Hf6 O1 (R3̄) | r2SCAN | ratio of the second-greatest to the greatest of the three principal plasma energies 0.82 | share of sunlight that a flat surface absorbs 45 % | transmittance of daylight through a film 10 nm thick 21 % | plasmonic quality −ε1/ε2 at 633 nm 0.00 | reflectance at 633 nm 53 % | contrast of the reflectance between polarisations at 633 nm 3 points
Ag1 Cr2 O8 Y1 (I4̄) | r2SCAN+U | volume 12 Å³ per atom
Bi4 Ir6 O19 (I23) | r2SCAN | volume 13 Å³ per atom
MgZnO2 (Pna21), temperature: 300, mass of: Mg, mass: 65.4 | Boltzmann equation in r2SCAN, with Mg's mass set to 65.4 | share of the lattice thermal conductivity that is tunnelling between modes at 300 K by the Boltzmann equation in r2SCAN, with one element's mass changed 0.91 % | share of the heat-carrying phonons' scattering that is by four-phonon collisions at 300 K by the Boltzmann equation in r2SCAN, with one element's mass changed 8.0 % | free path beyond which half of the heat is carried at 300 K by the Boltzmann equation in r2SCAN, with one element's mass changed 124.2 nm | lattice thermal conductivity along a at 300 K by the Boltzmann equation in r2SCAN, with one element's mass changed 41.32 W/(m K) | lattice thermal conductivity along b at 300 K by the Boltzmann equation in r2SCAN, with one element's mass changed 40.11 W/(m K) | lattice thermal conductivity along c at 300 K by the Boltzmann equation in r2SCAN, with one element's mass changed 44.96 W/(m K)
Mg6 S1 Se5 (C2/m) | strained cells' levels (r2SCAN, without spin-orbit coupling) | holes' deformation potential 2.8 eV
chalcopyrite ZnSnAs₂(101) slab | r2SCAN+rVV10 | surface energy 0.8 J/m²
Ga1 In3 N4 (Cm) | r2SCAN with independent particles and HSE06's gap, where absorption reaches 1 per μm | photon energy at which absorption reaches 1 per μm 1.11 eV
Al15 Au3 Cu2 La5 (I4mm) | r2SCAN | volume 20 Å³ per atom
As4 Ge2 Sr3 (P2₁/c) | HSE06 with spin-orbit coupling where it matters, at 300 K | density-of-states mass of the electrons in HSE06 1.78 mₑ
Mg2 N4 Si1 Sn1 (I4̄2m) | at 0 K, r2SCAN | largest clamped Pockels coefficient r 1.12 pm/V | largest clamped n³r over the permittivity along the field 1.35 pm/V | clamped n³r in the best direction 12.0 pm/V
As1 In3 Se3 (Cm) | G0W0 from r2SCAN (with r2SCAN's spin-orbit coupling added) | calculated excess of the least direct gap over the band gap by G0W0 with spin-orbit coupling 0.00 eV
AcAsO (Cmcm) | r2SCAN | shear modulus 38 GPa | Young's modulus 96 GPa
Al9 B1 Ca1 O18 Ti1 (P6₃/m) | r2SCAN | density 3.85 g/cm³ | energy above competing phases 10 meV/atom | cohesive energy 6.48 eV/atom
In5 Li2 (C2/m) | r2SCAN | resistivity at 300 K 16 μΩ cm
YScS2 (R-3m) | r2SCAN | energy of formation -2.2 eV per atom
Ca3WO6 (P21/c), temperature: 300, mass of: W, mass: 96.0 | Boltzmann equation in r2SCAN, with W's mass set to 96 | share of the lattice thermal conductivity that is tunnelling between modes at 300 K by the Boltzmann equation in r2SCAN, with one element's mass changed 27.34 % | share of the heat-carrying phonons' scattering that is by four-phonon collisions at 300 K by the Boltzmann equation in r2SCAN, with one element's mass changed 22.1 % | free path beyond which half of the heat is carried at 300 K by the Boltzmann equation in r2SCAN, with one element's mass changed 12.1 nm | lattice thermal conductivity along a at 300 K by the Boltzmann equation in r2SCAN, with one element's mass changed 2.26 W/(m K) | lattice thermal conductivity along b at 300 K by the Boltzmann equation in r2SCAN, with one element's mass changed 2.60 W/(m K) | lattice thermal conductivity along c at 300 K by the Boltzmann equation in r2SCAN, with one element's mass changed 2.38 W/(m K)